{"compound": "(101) surface of α-cristobalite SiO₂ with a single-silanol density of 4.9 nm⁻²", "system": "Sb atom (in C8H23OSb2Si2; bonded to 2 Si and Sb) of the adsorbed product of the step O-Sb(OEt)2* + Sb(SiMe3)3 → O-Sb(OEt)(Sb(SiMe3)2)* + SiMe3(OEt) (earlier: Sb(OEt)3 binds at O-H and loses OEt as EtOH), coverage 0.61 × 10¹⁴ cm⁻²", "method": "PBEsol ΔSCF on r2SCAN+rVV10 geometries", "remark": "its lab check passed, but had no case like this; its calibration, in a metal, may not carry over; the product may have lower forms; less sure, as electrons probably drifted into a level that the hole pulls down", "core-level Sb 3d5/2 binding energy (from the vacuum level of the adsorbate-free surface, calibrated to one measured line) [eV]": 533.50}